When triclinic AlInTeS₅ in P1, No. 1 is calculated with PET-MAD-S 1.6 (machine-learned potential) (remark: doubtful: this method may have relaxed the cell to another structure than the given one; without LO-TO splitting), the highest phonon wavenumber at q = 0 (without LO–TO splitting) is 483 cm-1.
We ran PBEsol on orthorhombic calcium manganese oxide (CaMn₂O₅) in Pmmn, No. 59 (remark: without LO-TO splitting) and found that its highest phonon wavenumber at q = 0 (without LO–TO splitting) is 776 cm-1.
We ran PET-OMat-S (machine-learned potential) on tetragonal aluminum nickel phosphide (AlNiP) in P4/nmm, No. 129 (remark: without LO-TO splitting) and found that its highest phonon wavenumber at q = 0 (without LO–TO splitting) is 437 cm-1.
We ran optB88-vdW on rhombohedral HgGeCl₆ in R3̄, No. 148 (remark: without LO-TO splitting) and found that its highest phonon wavenumber at q = 0 (without LO–TO splitting) is 283 cm-1.
When ZrAl2 in P6/mmm (-4.5% uniaxial strain along [1-100]) is calculated with PET-MAD-S 1.6 (machine-learned potential) (remark: without LO-TO splitting), the highest phonon wavenumber at q = 0 (without LO–TO splitting) is 452 cm-1.
When tetragonal barium lanthanum manganese oxide (BaLaMnO₄) in I4mm, No. 107 is calculated with PBEsol (remark: without LO-TO splitting), the highest phonon wavenumber at q = 0 (without LO–TO splitting) is 548 cm-1.
When rhombohedral lithium scandium lead oxide (LiScPb₂O₆) in R3, No. 146 is calculated with r2SCAN (remark: without LO-TO splitting), the highest phonon wavenumber at q = 0 (without LO–TO splitting) is 590 cm-1.
We ran PBEsol on NiPt5Cu4Ga2 in C2/m (remark: without LO-TO splitting) and found that its highest phonon wavenumber at q = 0 (without LO–TO splitting) is 242 cm-1.
We ran SevenNet-0 (machine-learned potential) on VMo7 in P4/mmm (remark: without LO-TO splitting) and found that its highest phonon wavenumber at q = 0 (without LO–TO splitting) is 201 cm-1.
When orthorhombic Al₃BP₂As₂ in Pmm2, No. 25 is calculated with GFN1-xTB (tight binding) (remark: without LO-TO splitting), the highest phonon wavenumber at q = 0 (without LO–TO splitting) is 564 cm-1.
When Pb6S5Te in C2/m is calculated with PBEsol (remark: without LO-TO splitting), the highest phonon wavenumber at q = 0 (without LO–TO splitting) is 211 cm-1.
We ran PET-OMat-S (machine-learned potential) on tetragonal MgCdGe₂As₄ in I4̄, No. 82 (uniaxial strain ε = -1% along [100]) (remark: without LO-TO splitting) and found that its highest phonon wavenumber at q = 0 (without LO–TO splitting) is 281 cm-1.
We ran PBEsol on tetragonal AlPSe₄ in I4̄, No. 82 (remark: without LO-TO splitting) and found that its highest phonon wavenumber at q = 0 (without LO–TO splitting) is 423 cm-1.
When trigonal Ni₂Ga₂Sn intermetallic in P3̄m1, No. 164 (-1.5% isotropic strain within the (0001) plane) is calculated with PBEsol (remark: without LO-TO splitting), the highest phonon wavenumber at q = 0 (without LO–TO splitting) is 260 cm-1.
When orthorhombic cobalt bismuth telluride (CoBiTe) in Pmn2₁, No. 31 is calculated with SevenNet-0 (machine-learned potential) (remark: doubtful: it relaxed to a cell whose proportions differ from the given one's by over 8%; without LO-TO splitting), the highest phonon wavenumber at q = 0 (without LO–TO splitting) is 193 cm-1.
When trigonal Th₂NAsO in P3m1, No. 156 (+1% isotropic strain within the (0001) plane) is calculated with PBEsol (remark: without LO-TO splitting), the highest phonon wavenumber at q = 0 (without LO–TO splitting) is 487 cm-1.
When trigonal AlB₇N₈ in P3m1, No. 156 (-0.5% isotropic strain within the (0001) plane) is calculated with PBEsol (remark: without LO-TO splitting), the highest phonon wavenumber at q = 0 (without LO–TO splitting) is 1260 cm-1.
When tetragonal calcium scandium oxide (Ca₂Sc₂O₅) in P4/mmm, No. 123 is calculated with MACE-MPA-0+D3(BJ) (machine-learned potential) (remark: without LO-TO splitting), the highest phonon wavenumber at q = 0 (without LO–TO splitting) is 777 cm-1.
We ran HSE06 on cubic TaCr₂Mn intermetallic in F4̄3m, No. 216 (+2.4% equibiaxial strain in (111), other strain components zero) (remark: without LO-TO splitting) and found that its highest phonon wavenumber at q = 0 (without LO–TO splitting) is 292 cm-1.
We ran HISS on orthorhombic potassium lithium fluoride (KLi₂F₃) in Immm, No. 71 (+1.6% isotropic strain within the (010) plane) (remark: without LO-TO splitting) and found that its highest phonon wavenumber at q = 0 (without LO–TO splitting) is 457 cm-1.
When tetragonal LaNiBi₂ intermetallic in P4/nmm, No. 129 (in the LaPdBi₂ lattice) is calculated with HSE06 (remark: without LO-TO splitting), the highest phonon wavenumber at q = 0 (without LO–TO splitting) is 152 cm-1.
We ran r2SCAN on InGa3Al2N6 in C222 (remark: without LO-TO splitting) and found that its highest phonon wavenumber at q = 0 (without LO–TO splitting) is 728 cm-1.
We ran HSE06 on rhombohedral potassium barium tin iodide (K₂BaSnI₆) in R3, No. 146 (uniaxial strain ε = -1.6% along [112̄0]) (remark: without LO-TO splitting) and found that its highest phonon wavenumber at q = 0 (without LO–TO splitting) is 106 cm-1.
We ran PBEsol on cubic ZrAgCuSn intermetallic in F4̄3m, No. 216 (remark: without LO-TO splitting) and found that its highest phonon wavenumber at q = 0 (without LO–TO splitting) is 156 cm-1.